At the DFT (r2SCAN) level, tetragonal WGe₂ (I4/mmm, tetragonal) (ε_[110] = -1%, uniaxial) shows a frequency of the lowest Γ-point optical mode (negative values denote imaginary frequencies) of 166.1 1/cm.
According to DFT-PBEsol, SnGeSi6 (P-42m) (+2.4% biaxial strain in the (001) plane) has an E(ε) − E(0) of 10.60 meV atom⁻¹ and a half-trace of the in-plane stress tensor (compression negative) of 3.168 GPa.